Simulation summary

According to DFT (r2SCAN), Pd2Ni2TiZrHfAs4 (space group Pm, no. 6) has a n(As 4p) per atom summed over filled states of 3.8 and a barycentre of the filled part of the As 4p band referenced to the Fermi energy of -4.36 eV.

According to DFT (r2SCAN), PdPtGa (space group Pnma) has a lightness (L*) of 82, a CIELAB a* of 0.00, a CIELAB b* of 8 and a C* (CIELAB color) of 8.

At the r2SCAN+U level, Mn2Ba4O7 (space group Cmce, no. 64) shows a Bader partial charge averaged over Ba sites of 1.52 e, a Bader partial charge averaged over Mn sites of 1.68 e and a Bader partial charge averaged over O sites of -1.35 e.

According to r2SCAN+rVV10, BiTm2Cs3Te6 (space group C2/m, no. 12) has a n(Te 5s) per atom summed over filled states of 1.8, a band center ε_5s − E_VBM of occupied Te states of -9.96 eV, a n(Te 5p) per atom summed over filled states of 4.8 and a band center ε_5p − E_VBM of occupied Te states of -1.42 eV.